Calculated properties

| Crystal | Space group | Case | measured | Method | Remark | Work function [eV] |
|---|---|---|---|---|---|---|
| Mo₃NbV₂S₁₂ | - | 2D sheet | - | PBE | - | 5.99 |
| Heusler Co₂MnGa (110) | - | 8.0 Å thick | - | PBEsol | - | 4.77 |
| AuCuSn₂ | - | (010) slab, thickness ≈ 11 Å, indexed as {0001} in the underlying hexagonal cell | - | PBEsol | - | 4.50 |
| Sc₂Ni₂Sn (100) | P4/mbm | 10.5 Å thick | - | LDA | - | 2.94 |
| Ni (111) | - | 10.2 Å thick | work function 5.22 eV (fcc, single crystal, (111) face, thermionic emission) | r2SCAN | - | 4.85 |
| Cr₃TaCN₃ (112̄0) | P3m1 | 6.9 Å thick | - | PBE | doubtful | 3.86 |
| NbMo₂ (100) | Fmmm | 6.3 Å thick | - | r2SCAN | - | 3.74 |
| fcc Co (001) | - | 5.3 Å thick | Co (fcc, Fm-3m): work function 5 eV | revPBE | - | 4.14 |
| TiGeSi (001) | C2/c | 6.5 Å thick | - | PBE | - | 3.96 |
| Au (111) | - | 7.1 Å thick | work function 5.31 eV (fcc, (111) face) | PBE+D4 | - | 5.21 |
| HfSn2Te6 | - | sheet | - | LDA | - | 5.35 |
| VSnSe₄ | P2/m | 2D sheet, layer number N = 1 | - | PBE+D3(BJ) | - | 5.42 |
| SrPtIn₂ (001) | Cmcm | 7.9 Å thick | - | WC | - | 3.50 |
| ZrTiSe₄ | P2/m | 2D sheet, thickness of 2 layers | - | LDA | - | 5.63 |
| BiSbTe₃ | - | neutral Sb_{Te} center (next to 4 Bi and 2 Sb) in a sheet, 20 atoms per supercell | - | PBEsol | - | 5.03 |
| TaAsP | C2/m | (010) surface, 5.0 Å film | - | PBEsol | - | 4.59 |
| CoPtSi2 | Pmn21 | (100) surface, 6.8 Å film | - | PBEsol | - | 4.87 |
| IrO2 | P42/mnm | (001) surface, 4.7 Å film | - | PBEsol | - | 4.85 |
| WGeSi (110) | I4mm | 9.2 Å thick | - | vdW-DF | - | 4.25 |
| TiPtSi₂ (010) | Pmc2₁ | 18.7 Å thick | - | PBE | - | 4.76 |
| LaCuAl₃ (100) | I4mm | 4.3 Å thick | - | PBE+D3(BJ) | - | 3.95 |
| cubic ScN (001) | - | 18.0 Å thick | - | PBE | - | 3.57 |
| Ti₂O | - | (101̄0) slab, roughly 10 Å in thickness, outermost Ti sites occupied by Ag | - | HSE06 | doubtful: this k-mesh is coarse for a metal | 3.37 |
| TiWSi₄ (010) | Amm2 | 8.4 Å thick | - | r2SCAN | - | 4.67 |
| GaAlInN₃ (112̄0) | P3m1 | 7.6 Å thick | - | PBEsol | - | 4.62 |
| trigonal Te | P3121 | (0001) surface, 9.9 Å film | Te (P3121): work function 4.73 eV (thermal work function) | LDA | - | 4.56 |
| CuInF₄ (100) | C2/m | 3.4 Å thick | - | PBEsol | doubtful | 5.79 |
| BiSbTa₂Se₈ | - | 2D sheet | - | PBE | - | 5.51 |
| SrNi₂As₂ | - | (101) slab, around 8 Å in thickness, indices relative to the ordered structure's axes | - | PBEsol | - | 4.43 |
| GaSb (100) | I4̄m2 | 13.6 Å thick | GaSb (F-43m): work function 4 eV (single crystal, (100) face, p-type) | LDA | - | 4.38 |
| rutile VO2 | P42/mnm | (100) surface, 9.1 Å film | VO2 (P21/c): work function 4.81 eV | LDA | doubtful | 6.05 |
| NbW₂Mo (010) | Cmm2 | 4.5 Å thick | - | PBEsol | - | 4.60 |